Calculated properties

We ran PBE0-D3(BJ)//ωB97X-D3(BJ) on the reaction Al(GeH3)Cl2(g) + e⁻ → AlCl2⁻(g) + GeH3⁺(g) + e⁻ (remark: not checked against measurements) and found that its E<sub>th</sub> (thermochemical, 0 K) is 8.66 eV.
We ran r2SCAN on HSE06 geometries on In<sub>Hf</sub> in monoclinic HfO<sub>2</sub> (charge +1, spin 1, about C1 symmetry, nucleus: O with 2 Hf at 2.07 to 2.10 Å, 1 O at 2.32 Å and 1 In at 2.50 Å, 2.98 Å from the atom with the most spin) (remark: a lower, rearranged state exists; in a test radical the isotropic part was over 25% off the all-electron value) and found that its a<sub>iso</sub>(¹⁷O) is -39.2 MHz and its oxygen-17 anisotropic hyperfine constant b, defined by A∥ = a + 2b is -43.4 MHz.
When tetrakis(dimethylamido)hafnium adsorbed on a full inhibitor layer of aniline (bound by aniline + OH* → C6H6N* + H2O; 3.6 per nm²) on wurtzite CoO(0001) with 5.7 bridging OH per nm² (a model of native cobalt oxide) (1.40 nm² cell) is calculated with r2SCAN+rVV10 (remark: not checked against measurements), the E<sub>ads</sub> of the molecule (negative = bound) is -0.81 eV.
We ran DFT (PBEsol) on polar Pca2₁ ZrO<sub>2</sub> with cation-site Al and anion-site F fractions of 12.5% and 6.25% respectively (stress-free, one quasi-random Zr28Al4O60F4 cell, single domain, axis 1 the long one and 3 along the polarization as counted from fluorite) (remark: not checked against measurements; the polar phase is strongly distorted; a more distorted form of the stress-free polar phase is lower) and found that its effective piezoelectric coefficient d33,f of a clamped film along c is -8.30 pm/V.
When the ionization equilibrium C<sub>6</sub>H<sub>13</sub>NO<sub>4</sub> ⇌ H⁺ + C<sub>6</sub>H<sub>12</sub>NO<sub>4</sub>⁻ (aqueous) (ligand, in any protonation state: bicinate) is calculated with LC-ωPBE-D3(BJ)/SMD//B3LYP-D4 with no outer waters and a literature proton hydration energy (remark: the same calculation in ωB97M-V/SMD missed its lab check; the method's mean absolute error on like measurements is 3.8 log units), the pKa value at 25 °C is 13.0.
When an O atom (bonded to 1 In and 2 Ga; 3.23 Å from the defect) at an O vacancy (charge +2; the missing O was bonded to 1 In and 2 Ga; nearest metals Ga at 2.1 Å, Ga at 2.3 Å, Ga at 2.5 Å, In at 2.9 Å and Ga at 2.9 Å) in a-InGaZnO (In:Ga:Zn = 1:4:1) is calculated with LAK on r2SCAN geometries (remark: such values missed their lab check; a learned potential made the glass), the ¹⁷O quadrupole coupling C_Q (eQV_zz/h) is 5.45 MHz.
We ran HSE06 + transition-state theory with r2SCAN prefactors on hydrogen interstitial defect in a-In-Ga-O, In/Ga = 2/1 (180-atom sample no. 1) (remark: a learned potential made the glass; the activation energy is too high, to judge by measurements) and found that its log10(D [cm²/s]) (q = +1, T = 100 °C) is -18.2, its log10(D [cm²/s]) (q = +1, T = 200 °C) is -14.7, its log10(D [cm²/s]) (q = +1, T = 300 °C) is -12.4 and its log10(D [cm²/s]) (q = +1, T = 400 °C) is -10.8.
When Ti<sub>Ga</sub> in wurtzite GaN (P6<sub>3</sub>mc) (charge +1, no free-carrier scattering, averaged over directions) is calculated with HSE06 (partly with r2SCAN force constants) + T-matrix and Boltzmann transport (remark: the same calculation in r2SCAN missed its lab check on dopants that give free carriers; the defect's scattering is probably a little low; from a small supercell, whose images affect the defect strongly), the phonon thermal conductivity at 300 K and a defect density of 1 × 10¹⁷ cm⁻³ is 238 W/m·K, the phonon thermal conductivity at 300 K and a defect density of 1 × 10¹⁸ cm⁻³ is 238 W/m·K, the lattice heat conductivity for 1 × 10¹⁹ defects per cubic centimeter at 300 K is 229 W/m·K, the phononic thermal conductivity at 300 K with 1 × 10²⁰ defects per cubic centimeter is 183 W/m·K and the κ<sub>L</sub> at 300 K with 1 × 10²¹ defects/cm³ is 93.2 W/m·K.
We ran r2SCAN meta-GGA on a Zn atom (neighbours O at 1.85, 1.85 and 2.09 Å; H at 1.68 Å; nearest metal Ga at 3.10 Å; 1.68 Å from the defect) at interstitial H (charge 0; as H on metal; nearest metals Zn at 1.7 Å, Ga at 2.0 Å, Zn at 3.3 Å, Zn at 3.7 Å and In at 3.7 Å) in amorphous InGaZnO4 of low density (4.75 g/cm³) (remark: a learned potential made the glass; the structure isn't a minimum in HSE06; this form is never the stable one in HSE06) and found that its integrated s spin density within the atom's PAW sphere is -0.016 electrons, its p contribution to the atom's net spin in its projector augmented-wave (PAW) sphere is 0.007 electrons and its atomic d spin population ρ<sub>d</sub> within the PAW radius is 0.101 electrons.
We ran binary-encounter-Bethe (BEB) theory on Hartree-Fock orbitals with an ωB97M-V threshold on gaseous TiF(OH)2 (name: fluorodihydroxotitanium) (remark: not checked against measurements; Hartree-Fock's electronic state may differ from DFT's) and found that its total ionization cross section at an incident electron energy of 70 eV is 7.29 Å², its total ionization cross section at an incident electron energy of 100 eV is 7.63 Å², its total ionization cross section at an incident electron energy of 200 eV is 6.78 Å², its total ionization cross section at an incident electron energy of 500 eV is 4.37 Å² and its total ionization cross section at an incident electron energy of 1000 eV is 2.75 Å².
We ran LAK ΔSCF on r2SCAN geometries on a Ga atom (neighbours O at 1.83, 1.88 and 1.88 Å; H at 1.59 Å; nearest metal Zn at 3.05 Å; 1.59 Å from the defect) at an O vacancy holding one H (charge +1; as H on metal; the missing O was bonded to 2 Ga and 2 Zn; nearest metals Ga at 1.8 Å, Ga at 2.3 Å, Zn at 2.3 Å, Zn at 2.5 Å and Zn at 3.2 Å) in a-InGaZnO (In:Ga:Zn = 1:3:6) (remark: not checked against measurements; a learned potential made the glass; without the cell's charged background, about 0.2 eV higher per unit of positive charge) and found that its Ga 2p core-level binding energy shift relative to the Ga average in the defect-free film is -0.06 eV.
We ran r2SCAN + T-matrix and Boltzmann transport on Sb on Ga's site in beta-Ga2O3 (C2/m) (octahedral Ga site, charge +2, no free-carrier scattering, 1e20 defects/cm³, averaged over directions) (remark: this method missed its lab check on dopants that give free carriers; the defect's scattering is probably a little low) and found that its κ<sub>L</sub> (300 K, defect IFC perturbation only) is 17.3 W/m·K.